First-principles data

underdense amorphous InGaZnO4 of density 5.53 g/cm³, In atom (bonded to 6 O; 3.75 Å from the defect) at an O vacancy holding one H (charge +1; as H on metal; the missing O was bonded to 1 In and 2 Zn; nearest metals Zn at 1.5 Å, Zn at 1.6 Å, In at 2.5 Å, Ga at 2.9 Å and Zn at 3.4 Å) / HSE06 on r2SCAN geometries (remark: such values missed their lab check, which had only other elements; a learned potential made the glass) / C_Q (e²qQ/h) of ¹¹⁵In -183 MHz
AlMe2Cl adsorbed on α-quartz SiO2(0001) with 9.7 geminal silanols per nm², molecular adsorption, coverage 0.70 nm⁻² / HSE06-D3//r2SCAN+rVV10 (remark: the same calculation in r2SCAN+rVV10 missed its lab check) / adsorption energy relative to half a free dimethylaluminum chloride molecule, [AlMe2Cl]2 -0.63 eV